DFT results

- non-crystalline In–Ga–Zn oxide with [In]:[Ga]:[Zn] = 4:1:1, O atom (bonded to 3 In and 1 Zn at 2.11 to 2.19 Å), defect-free, quenched sample 3: LAK on r2SCAN geometries (remark: such values missed their lab check; a learned potential made the glass) ¹⁷O quadrupole coupling constant (C_Q) 0.98 MHz